With PBEsol on r²SCAN+rVV10 geometries, we obtain for a slab model of the monoclinic Hf₀.₅Zr₀.₅O₂ (1̄11) surface (P21/c, free-standing, 6 cation layers) (Hf and Zr in alternate planes, bare, doped with 1 Ba for Hf and 1 O vacancy per 44 Å² cell, dopants in the second cation layer) (remark: not checked against measurements) an energy of solution per Ba ion, rock-salt BaO taken up, monoclinic HfO₂ given off of 1.444 eV per Ba and a ΔE_vac(doped) − ΔE_vac(undoped) with ΔE_vac taken as dopant-side face minus far face of -0.55 eV.

With harmonic transition-state theory on optB88-vdW//rev-vdW-DF2, we obtain for the reaction NH₃* → NH₂* + H* on Ru(101̄5) precovered with 2.2 TMM per nm² (1.35 nm² cell, tmm: trimethylenemethane) (remark: the same calculation in rev-vdW-DF2 missed its lab check on clean surfaces' barriers; the layer rearranges into a lower form than its reference; the layer has a lower arrangement that the search missed; counts from the reactant's rearranged layer; the top may be too high, as its layer is in a higher form than the reactant's; the search may have missed a lower arrangement of the layer) a log₁₀ of the forward rate constant kf (s⁻¹) at 200 °C of 4.8, a log₁₀ of the forward rate constant kf (s⁻¹) at 300 °C of 6.2 and a log₁₀ of the forward rate constant kf (s⁻¹) at 400 °C of 7.2.

Calculations on cleavage of hydrogen from surface-bound HCHO, with HCO and H both staying adsorbed, on Mo₅Si₃(110) terminated by silicon with optB88-vdW//rev-vdW-DF2 (remark: the same calculation in rev-vdW-DF2 missed its lab check) yield a barrier height from the adsorbed reactant to the transition state of 0.99 eV and an ETS − E(gas-phase reactant) of -0.94 eV.

Calculations on a manganese substitutional on hafnium (Mn_Hf) in ordered Hf₀.₅Zr₀.₅O₂ (Pc) (polar orthorhombic phase, Hf and Zr in alternate (001) planes, charge +1, spin 2, about C1 symmetry, nucleus: O with 1 Mn at 1.88 Å, 1 Hf at 2.14 Å and 2 Zr at 2.15 to 2.33 Å, 1.88 Å from the atom with the most spin) with r²SCAN on HSE06 geometries (remark: a state with opposed spins is lower; the ground state is unsure; in a test radical the isotropic part was over 25% off the all-electron value) yield an a_iso(¹⁷O) of 0.24 MHz and an anisotropic ¹⁷O hyperfine coupling constant b (A∥ = a + 2b) of 2.19 MHz.

Calculations on a short-circuited WSi₂(001)/Hf₀.₅Zr₀.₅O₂(001)/WSi₂(001) capacitor with a ferroelectric Pca2_1 film and Si-terminated electrodes (8 cation planes thick, ordered alloy, tetragonal WSi2 strained to fit the film, abrupt single-domain model, polarization counted from cubic fluorite) with PBEsol with a finer k-mesh on r²SCAN+rVV10 geometries (remark: the same calculation in r2SCAN+rVV10 missed its lab check; includes any change in the interface's bonding) yield an n-type SBH difference between polarization states (away from minus toward the electrode) of -0.79 eV.

Calculations on the separation of the isolated, weakly bound cluster anion GeCl₂(CO)⁻ into GeCl(CO) and Cl⁻ with ωB97M-V//ωB97X-D3(BJ) (remark: not checked against measurements) yield a ΔE_diss(0 K) of 1.68 eV.

Calculations on Ni migration by the vacancy mechanism in RhSi (Pnma) (on Si's site, paired with a vacancy of Si, axes b < a < c) with r2SCAN yield a QTAIM charge of Ni in the ground-state configuration of 0.17 e, a Ni magnetic moment in the lowest-energy configuration of 1.06 Bohr magnetons, a relaxation volume in the lowest-energy state of -4.6 Å³, a d_min(Ni-Si) in the lowest-energy configuration of 2.46 Å and a d_min(Ni-Rh) in the lowest-energy configuration of 2.52 Å.

Calculations on the reaction Al(iPr-amd)(CH3)2* → Al(CH3)2* + iPr-amd* on Al/Cu-terminated η2-CuAl(001) (axes b < c < a) (iPr-amd: N,N'-diisopropylacetamidinate) with rev-vdW-DF2 (remark: this method puts whole depositions too far uphill) yield a reaction energy for separately adsorbed reactants and products of -0.44 eV.

With LC-ωPBE-D3(BJ)/SMD//B3LYP-D4, we obtain for the aqueous cleavage of the Si-Si bond of Si(OH)3-SiH2CH3 (a cluster model of carbon-doped silicon) by water (3 further explicit waters, in pure water, associative path) (remark: this method missed its lab check) a free energy of the pre-reaction complex with respect to the isolated reactants at 25 °C of 14.6 kJ mol⁻¹, a G(TS1) − ΣG(isolated reactants) at 25 °C (Si–O bond formation and 3 H transfers) of 109.6 kJ mol⁻¹, a Gibbs free energy of the intermediate (adduct) relative to the separated reactants at 25 °C of 54.9 kJ mol⁻¹, a TS2 free energy relative to the sum of the isolated reactants (Si-Si breaking, transfer of 4 H, T = 25 °C) of 139.6 kJ mol⁻¹ and a G(product complex) − G(separated reactants) at 25 °C of -92.2 kJ mol⁻¹.

Calculations on a loss peak (mostly the antisymmetric C-H stretch of CH3 bonded to N) in the infrared difference spectrum (after less before, reacting groups only, field normal to the surface, 20 cm-1 line width) of the step NMe2* → NMe* + CH3* (earlier: NMe2 is adsorbed alone) on bare Mo(110) surface (1.1 nm² cell) with r²SCAN+rVV10 (remark: such values missed their lab check in r2SCAN+rVV10; the product may have lower forms) yield a wave number (harmonic) of 3029 1/cm.

With rev-vdW-DF2, we obtain for the sublimation 1/2 Li2(C11H26N3)2(s) → LiC11H26N3(g) (C11H26N3 has SMILES CN(C)CCN(C)CC[N-]C(C)(C)C) (molecular crystal, space group P21/c, 4 formula units per primitive cell, an ordered model of a disordered crystal) (remark: this method missed its lab check on differences between like compounds; this functional's sublimation energies depend on the pseudopotentials) a static energy of sublimation ΔE_sub, phonons and molecular vibrations excluded of 137.1 kJ mol⁻¹ and a molar enthalpy of sublimation at T = 298 K, taken as the electronic sublimation energy minus 2RT of 132.1 kJ mol⁻¹.

With DD-PBE0 on HSE06 geometries, we obtain for a complex of a lanthanum substitutional on hafnium and a niobium substitutional on hafnium (La_Hf–Nb_Hf) in monoclinic HfO₂ (P2₁/c) (charge -1, spin 1/2, about C1 symmetry, nucleus: Hf with 7 O at 2.05 to 2.23 Å, 3.38 Å from the atom with the most spin) a Voronoi spin population of the atom of 0.006 electrons.

Calculations on OH⁻ attack in aqueous solution that breaks the Si–Si bond of SiH-Si at a (111)-type corner of a ten-atom silicon cage passivated with hydrogen (3 further explicit waters, etchant at 1 mol/L, associative path) with ωB97M-V/C-PCM//B3LYP-D4 (remark: this method missed its lab check; the change with temperature is unreliable) yield a log10 k (Eyring, per bond, k in s⁻¹, 80 °C, 1 M etchant) of 3.2.

With r2SCAN, we obtain for a regular Si atom (as a self-trapping site) near the interface of SiO2 on Si3N4 (2.4 Å into the amorphous Si3N4 from interface 1, at a site bonded to 4 N, Fermi level at the VBM of amorphous Si3N4) (remark: one site in one model; not checked against measurements) an E_f(q = 0) relative to the neutral as-built site of 0.00 eV, an E_f(q = -1) relative to the neutral as-built site of 2.61 eV and an E_f(q = -2) relative to the neutral as-built site of 6.20 eV.

With r²SCAN-D4//ωB97X-D3(BJ), we obtain for neutral THF loss from gaseous Fe(CO)₃(thf) upon electron attachment to give Fe(CO)₃⁻ (thf: tetrahydrofuran) (remark: not checked against measurements; a ground state's spin is unsure) a thermochemical threshold Eth(0 K) of -0.78 eV.

With HSE06 ΔSCF on r²SCAN geometries, we obtain for a complex of an yttrium substitutional on aluminum and the nitrogen self-interstitial (Y_Al–Nᵢ) in wurtzite AlN (P6₃mc) (charge -3, atom: Al with 5 N at 1.91 to 2.02 Å, 2.0 Å from the defect) (remark: such values missed their lab check, which had only other elements) an Al 2p core-level binding energy shift from the defect-free crystal of -1.75 eV.

With HSE06 ΔSCF on r²SCAN geometries, we obtain for Mg on Al's site next to Zr on Al's site in alpha-Al2O3 (R-3c) (charge 0, atom: O with 2 Al at 1.81 to 1.91 Å, 1 Zr at 1.95 Å and 1 Mg at 2.13 Å, 2.0 Å from the defect) (remark: such values missed their lab check) an O 1s core-level binding energy shift from the defect-free crystal of -0.06 eV.

Calculations on the gas-phase dissociative electron attachment e⁻ + Hf(OMe)4(py) → Hf(OMe)3(py) + OCH3⁻ (py: pyridine) with B2GP-PLYP-D3(BJ)//ωB97X-D3(BJ) (remark: not checked against measurements) yield a thermochemical threshold Eth(0 K) of 3.01 eV.

With PBEsol ΔSCF on r²SCAN+rVV10 geometries, we obtain for an N atom (in C6H18N3Zr; bonded to 2 C and Zr) of the adsorbed product of the step O-H* + Zr(NMe2)4 → O-Zr(NMe2)3* + HNMe2 on hydroxylated anatase TiO2(001), with 4.7 terminal OH per nm² (coverage 0.78 per nm²) (remark: its lab check passed, but had no case like this; the real surface's full reconstruction is left out; the product may have lower forms) a N 1s binding energy (referenced to the vacuum level of the adsorbate-free surface, calibrated to one measured line) of 403.17 eV.

With r2SCAN, we obtain for an excess Ta atom in non-crystalline Al₂O₃ (charge 0, mean over cells) (remark: not checked against measurements; a learned potential made the glass; a lower path may be missing) an effective migration barrier over 10 Å, measured from the lowest site of 4.76 eV.

With HSE06, we obtain for Zr migration by the interstitial mechanism in cubic Sc2O3 (Ia-3) (path: the lowest for long-range travel, charge +4) (remark: not checked against measurements) a ΔP_min, lowest principal value of the transition-state elastic dipole tensor less the orientational average of the ground-state one (P > 0 for expansion) of 4.2 eV, a ΔP2 (ΔP1 ≤ ΔP2 ≤ ΔP3), principal values of the saddle-point elastic dipole minus the orientation-averaged ground-state dipole, positive = expansive of 11.9 eV and a highest principal value of the activation elastic dipole tensor (saddle point minus orientation-averaged ground state, positive for expansion) of 13.1 eV.

With HSE06 on r²SCAN geometries, we obtain for a Ga atom (bonded to 4 O at 1.82 to 1.86 Å) (the highest in coupling of 3 such) in amorphous InGaZnO4 (cooled at 3 K/ps) (defect-free, quenched sample 6) (remark: such values missed their lab check; a learned potential made the glass; the sign means little, as η is near 1) a nuclear quadrupole coupling constant C_Q of ⁷¹Ga of 7.3 MHz.

With r2SCAN, we obtain for a regular O atom (as a self-trapping site) near the interface of amorphous HfO2 on amorphous In3GaZn2O8 (4.3 Å into the amorphous In3GaZn2O8 from interface 2, at a site bonded to 3 In, Fermi level at the VBM of amorphous In3GaZn2O8) (remark: one site in one model; not checked against measurements) an E_f(q = 0) relative to the neutral as-built site of 0.00 eV.

Calculations on a rhenium substitutional on lithium (Re_Li) in ferroelectric LiNbO₃ with r²SCAN with HSE06 band edges (remark: spin-orbit coupling matters here, and is left out; less sure for a partly filled d or f shell; a charge may not be stable; the host's gap is unsure) yield an E(+4/+3) - E_VBM of 2.53 eV and an E_CBM - E(+4/+3) of 2.50 eV.